{"compound": "PbS2", "space_group": "Fm-3m", "method": "TM", "near-Fermi-level density of states (DOS, window half-width ≈ 0.2 eV) [states/eV per atom]": 1.506, "average electron speed at the Fermi level [10⁵ m/s]": 3.172}